Computed values

Task: estimate the r2SCAN+rVV10 result for Sn3O4F4 in #14.
Answer: modulus of rigidity 32 GPa and elastic modulus 84 GPa

Q: What does DFT-r2SCAN give for Nb2TiB6 in #166?
A: The modulus of rigidity is 240 GPa and the elastic modulus is 563 GPa.

Task: estimate the DFT-r2SCAN result for Sn2Ti6C in #225.
Answer: crystal density 6.08 g/cm^3, decomposition energy ΔE_d (compound minus competing phases) 28 meV atom⁻¹, cohesive energy 5.21 eV/atom and D(E_F) 0.34 per eV per atom

Q: What does r2SCAN+U give for Ni16GdBa14CsO32 in #6 (remark: the magnetic order is undecided)?
A: The maximum local magnetic moment is 6.88 μB, the net magnetization is 0.06 T and the FM stabilisation energy against the most favourable competing order is 0.0 meV per magnetic atom.

Task: estimate the DFT (LDA) result for a (0001) slab of Sn3La5Se in #193.
Answer: E_vac − E_F 3.0 eV

Q: What does DFT-r2SCAN give for RhTiAs in #62?
A: The crystal density is 8.36 g/cm^3, the decomposition energy ΔE_d (compound minus competing phases) is 53 meV atom⁻¹, the cohesive energy is 5.28 eV/atom and the D(E_F) is 0.14 per eV per atom.

Q: What does DFT-r2SCAN give for NaY7Ag2Si6As4 in R3m?
A: The ΔH_f is -1.0 eV/atom.

Q: What does r2SCAN+rVV10 give for Rb2GdScO4 in P2/m?
A: The crystal density is 5.68 g/cm^3 and the cohesive energy is 5.63 eV/atom.

Task: estimate the DFT-r2SCAN result for normal spinel Mg2TiO4 in Fd-3m.
Answer: ΔH_f -3.2 eV/atom
As measured, it has a formation enthalpy of -2164 kJ/mol, or -3.2046 eV/atom (298 K).

Q: What does DFT-r2SCAN give for Mn3GeAs2 in #194?
A: The cell volume per atom is 17 Å³ per atom.

Task: estimate the r2SCAN+rVV10 result for BiTe in #6.
Answer: crystal density 8.11 g/cm^3, decomposition energy ΔE_d (compound minus competing phases) 45 meV atom⁻¹, cohesive energy 2.71 eV/atom and D(E_F) 0.35 per eV per atom
In the lab, BiTe (tsumoite, P-3m1) shows a density of 8.23 g/cm³.

Task: estimate the r2SCAN+rVV10 result for RuTeS in #61.
Answer: net spin moment 0.0 μB per atom